Computed values

- indium gallium zinc oxide (InGaZnO<sub>4</sub>) (No. 10), Al-F pair (Al<sub>Ga</sub>–F<sub>i</sub>), Ga and Zn ordered in rows, charge +2, spin 3/2, about C1 symmetry, nucleus: F with 1 Al at 1.84 Å and 2 Zn at 2.01 to 2.03 Å, part of the defect, 2.28 Å from the atom with the most spin: HSE06 hybrid DFT (remark: in a test radical the isotropic part was over 25% off the all-electron value) isotropic ¹⁹F hyperfine coupling a 8.31 MHz, axial ¹⁹F hyperfine coupling b (A∥ = a + 2b) -10.9 MHz